DFT results

At the PBE0-D3(BJ) level, the gas-phase reaction HfF4(AsH3) → HfF4 + AsH3 shows a Hf-As distance to the leaving ligand in the reactant of 3.067 Å, a total Wiberg-Mayer bond order to the leaving ligand of 0.27, a relaxed force constant of the bond that breaks of 29 N/m, a Bader charge on the leaving ligand in the reactant of 0.09 e and an electronic dissociation energy to unrelaxed fragments of 53 kJ/mol.